First-principles data

At the PBEsol level, Sr2Ca2Bi2S (I4/mmm) (-1.5% uniaxial strain along [001]) shows a volume of 32.5 Å³ per atom.
At the Stillinger-Weber (force field) level, Cd1 Hg2 S5 Se1 Zn3 (Cm) ((001) plane strained biaxially by +3.6%, remaining dimensions unchanged) shows a lowest optical phonon at the zone centre (negative if imaginary) of 46.40 cm⁻¹.
According to PET-OMAD-S+D3(BJ) (machine-learned potential), Al1 N5 Sc2 Y2 (R3m) has a volume of 11.5 Å³ per atom.
According to B3LYP, antifluorite dimagnesium carbide has a computed band gap of 2.12 eV.
According to HSE06+BSE, HfTiGe2O8 (I-4) (at 2 GPa) has a binding energy of the lowest direct exciton of 0.629 eV, an energy of the lowest bright exciton of 3.737 eV and a refractive index at 589 nm with excitons of 2.312.
At the r2SCAN level, W2Ru2CN (Pm) shows a resistivity at 300 K of 64.2 μΩ cm.
At the r2SCAN level, Pt2 S2 Si1 Sn1 (P2_1) shows a volume of 18.0 Å³ per atom.
At the r2SCAN+SOC level, BAl6P6As (R3m) (remark: doubtful: it includes the strain energy of another functional's geometry) shows an energy of formation of -0.55 eV per atom.
According to r2SCAN, TaTiCN (P-6m2) has a volume of 10.7 Å³ per atom.
According to PBEsol, Si1 W1 (P2_13) (at the lattice parameters of CrSi) has a lowest optical phonon at the zone centre (negative if imaginary) of 146.7 cm⁻¹.
At the LAK level, Bi1 S2 Sc1 (C2/c) (remark: doubtful: it includes the strain energy of another functional's geometry) shows an energy of formation of -1.44 eV per atom.
At the r2SCAN level, Al1 Au4 (I4/m) shows a density of states within about 0.4 eV of the Fermi level of 0.270 states/eV per atom.